Ag5Al (space group Cmmm), (010) surface, 6.0 Å film by r²SCAN (remark: doubtful) → work function 4.28 eV
LaPdSb2, film with its surfaces parallel to the (100) planes, thickness: approx. 9 Å by r²SCAN → work function 3.76 eV
Sc4Ag2InAl(10-10) surface (space group R-3m, #166), 7.0 Å thin film by HSE06 → work function 3.58 eV
Co3Pt3Ni2(100) surface (space group Immm, #71), 3.6 Å thin film by HSE06 → work function 4.79 eV